DFT results

compound  symmetry  method  result  experimental value
C9H11Cl2NO2  C2/m, monoclinic  r2SCAN+rVV10 shifted to the HSE06 gap  refractive index n along [010] at λ = 589 nm 1.62; refractive index nearly perpendicular to (100) at a wavelength of 589 nm 1.67; RI at 589 nm (10° from the c axis) 1.78  -
C3H10Cl2N2  P21/c, monoclinic  r2SCAN+rVV10 shifted to the HSE06 gap  RI at 589 nm (24° from the c axis) 1.62; refractive index n along [010] at λ = 589 nm 1.64; n(589 nm) at 14° from the a axis 1.71  -
NaPb2ICl4  C2/m  r2SCAN+rVV10 shifted to the HSE06 gap  RI at 589 nm (23° from the c axis) 2.13; refractive index n along [010] at λ = 589 nm 2.36; n(589 nm) at 44° from the a axis 2.44  -
Cu2BaSb2Se6  P-1, triclinic  r2SCAN+rVV10 shifted to the HSE06 gap  RI at 589 nm (48° from the c axis) 3.17; n(589 nm) at 29° from the a axis 3.69; index of refraction at 29° to the b-axis for a wavelength of 589 nm 3.67  -
Pd3NiS4  P42/m, tetragonal  r2SCAN shifted to the HSE06 gap  refractive index for 589 nm light polarised normal to the c axis 4.42; nc(589 nm) 5.18  -
barium gallate  C2, monoclinic  r2SCAN shifted to the HSE06 gap  RI at 589 nm (26° from the c axis) 1.71; refractive index n along [010] at λ = 589 nm 1.71; n(589 nm) at 31° from the a axis 1.77  -
MoYO3  Pnma, orthorhombic  r2SCAN+U shifted to the HSE06 gap  refractive index at 589 nm for light polarized along a 2.40; refractive index n along [010] at λ = 589 nm 2.29; nc(589 nm) 2.37  -
arsenic(III) selenide  C2/m, monoclinic  r2SCAN+rVV10 shifted to the HSE06 gap  n(589 nm) at 10° from the a axis 4.20; refractive index n along [010] at λ = 589 nm 5.49; RI at 589 nm (15° from the c axis) 5.23  As2Se3 (amorphous): refractive index = 2.8014 (at 3000 nm, 298 K)